[transition-state theory on optB88-vdW//r²SCAN+rVV10 (no better than guessing on published processes)] bare W(110) versus amorphous SiO2 with 4.1 OH per nm², initial uptake of HfCl4 after the inhibitor p-toluidine (100 Pa; a layer with a one-molecule gap in each cell wherever it stays), precursor at 10 Pa (remark: r2SCAN+rVV10 missed its lab check on sticking probabilities; first steps on ideal surfaces, not a film's selectivity; one patch of a glass that a learned potential made; the slab has a lower form; this approach missed its lab check on selectivity; uptake on W(110) may be too high): decadic logarithm of the uptake rate ratio r(W(110))/r(SiO2) at 150 °C = 0.0, decadic logarithm of the uptake rate ratio r(W(110))/r(SiO2) at 250 °C = 0.0, decadic logarithm of the uptake rate ratio r(W(110))/r(SiO2) at 350 °C = 0.1